Simulation summary

We ran DFT-PBEsol on monoclinic Lu2HgF8 in C2/m and found that its E_f is -3.27 eV atom⁻¹.
We ran DFT-r2SCAN on rhombohedral Eu4Be3Ge3F2 in R3m and found that its modulus of rigidity is 52.9 GPa and its E-modulus is 125 GPa.
When monoclinic WAsOF7 in P2_1/m is calculated with r²SCAN+D4, the volume per atom is 14.7 Å^3/atom.
We ran DFT-r2SCAN on Mn2RuPd4Pt5 in Cmmm and found that its net magnetic moment μ is 1.15 Bohr magnetons per atom.
When cubic Ba2CrMoO6 in Fm-3m is calculated with DFT-r2SCAN, the E_f is -2.74 eV atom⁻¹.
We ran DFT-HSE06 on tetragonal Ba3HgHf4O12 in I4/mmm and found that its net magnetic moment μ is 0.00 Bohr magnetons per atom.
We ran r²SCAN+D4 on (CNBr)(CNCl) in Pmmn and found that its volume per atom is 21.0 Å^3/atom.
We ran DFT-PBE on tetragonal PrIrAl4Si2 in P4/mmm and found that its volume per atom is 18.4 Å^3/atom.